At the HSE06-D3(BJ)//r2SCAN+rVV10 level, the reaction Si2H6(g) → Si2H5* + H* (dissociative adsorption) at two bonded surface atoms (bare Si and bare Si) on otherwise hydrogen-terminated Si(110) surface (1.25 nm² surface cell) (remark: not checked against measurements) shows an energy of adsorption before reaction, with negative values for bound states of -0.65 eV and a reaction energy relative to the separated reactants of -2.57 eV.

According to ωB97M-V//r2SCAN+rVV10 with a CCSD(T) cluster correction, the etch step (*O)3Si(OH) + HI(g) → (*O)3SiI + H2O(g) (HI replacing OH) on α-cristobalite SiO2(101) with 4.9 single Si-OH groups per nm² (1.63 nm² surface cell) (remark: not checked against measurements) has an energy of adsorption before the reaction step (negative if bound) of -0.19 eV, a net reaction energy including product desorption, relative to the separated reactants of 0.51 eV, a reaction energy to the adsorbed products, referenced to the separated reactants, excluding desorption of -0.03 eV and a desorption energy of the product molecule of 0.54 eV.